Computed values

Q: What does SCAN give for Mg2SiO4 (P-3m1) (at 7.5 GPa) (remark: doubtful: it includes the strain energy of another functional's geometry)?
A: The H − H(Pnma) is 69.46 meV atom⁻¹.

Task: estimate the GGA-PBE result for PdSi (Fm-3m) (at 1.5 GPa) (remark: doubtful: it includes the strain energy of another functional's geometry).
Answer: H − H(Pnma) 443.3 meV atom⁻¹